Calculated properties

DFT-r2SCAN predicts that the 121Sb Mössbauer spectrum of Pd12Al3Sb (space group P4/mmm) has a δ(Sb) relative to InSb of 0.24 mm/s, a Mössbauer quadrupole coupling of antimony of -1.81 mm/s, an EFG Vzz (Sb) of 4.13 ×10²¹ V/m² and a quadrupole asymmetry parameter for antimony of 0.00.
DFT-r2SCAN gives the 121Sb Mössbauer spectrum of AsRuSb (space group P2_1/c) a δ(Sb) relative to InSb of -0.22 mm/s, a Mössbauer quadrupole coupling of antimony of 12.33 mm/s, an EFG Vzz (Sb) of -28.1 ×10²¹ V/m² and a quadrupole asymmetry parameter for antimony of 0.64.
DFT-r2SCAN predicts that the 121Sb Mössbauer spectrum of BiLi2SbSe4 (space group P2/m) has a δ(Sb) relative to InSb of -8.34 mm/s, a Mössbauer quadrupole coupling of antimony of -0.62 mm/s, an EFG Vzz (Sb) of 1.41 ×10²¹ V/m² and a quadrupole asymmetry parameter for antimony of 0.22.
r²SCAN+rVV10 predicts that the 121Sb Mössbauer spectrum of Sr6Bi2SbN (space group P21/c) has a δ(Sb) relative to InSb of 1.28 mm/s, a Mössbauer quadrupole coupling of antimony of -2.72 mm/s, an EFG Vzz (Sb) of 6.20 ×10²¹ V/m² and a quadrupole asymmetry parameter for antimony of 0.85.
r²SCAN+rVV10 gives the 121Sb Mössbauer spectrum of SrRhSb (space group P21/c) a δ(Sb) relative to InSb of 1.34 mm/s, a Mössbauer quadrupole coupling of antimony of 7.58 mm/s, an EFG Vzz (Sb) of 17.3 ×10²¹ V/m² and a quadrupole asymmetry parameter for antimony of 1.
DFT-r2SCAN gives the 121Sb Mössbauer spectrum of LiSn3Sb(PO4)6 (space group R3) a δ(Sb) relative to InSb of 9.83 mm/s, a Mössbauer quadrupole coupling of antimony of -0.17 mm/s, an EFG Vzz (Sb) of 0.38 ×10²¹ V/m² and a quadrupole asymmetry parameter for antimony of 0.00.
r²SCAN+rVV10 gives the 121Sb Mössbauer spectrum of La5PtSb2 (space group Pbam) a δ(Sb) relative to InSb of 1.47 mm/s, a Mössbauer quadrupole coupling of antimony of 1.61 mm/s, an EFG Vzz (Sb) of -3.66 ×10²¹ V/m² and a quadrupole asymmetry parameter for antimony of 0.32.
DFT-r2SCAN gives the 121Sb Mössbauer spectrum of GdMnO6Sb (space group P312) a δ(Sb) relative to InSb of 7.89 mm/s, a Mössbauer quadrupole coupling of antimony of -1.84 mm/s, an EFG Vzz (Sb) of 4.19 ×10²¹ V/m² and a quadrupole asymmetry parameter for antimony of 0.02.